| crystal | symmetry | system | theory | total magnetic moment per cell [μB] | maximum site-projected spin moment [μB] |
|---|---|---|---|---|---|
| AmO2 | Fm-3m | neutral V_O, 24 atoms per supercell | hybrid DFT (HSE06) | 42 | 4.986 |